Computed values

Cd2SeTe(110) covered by Ni2Si by r2SCAN with HSE06 band edges (remark: this method failed a lab check: a barrier's change between two contacts on one III–V crystal; this method failed a lab check: a barrier's change between two nitrides or other such compounds on Si or Ge) → Schottky barrier height for electrons -0.151 eV, Schottky barrier height for holes 1.25 eV
Fdd2 Y3Ge5(011)/I-42d CdSnP2(100) stack by r2SCAN+rVV10 (remark: this method failed a lab check: work of separation) → ideal work of separation 1.27 J/m^2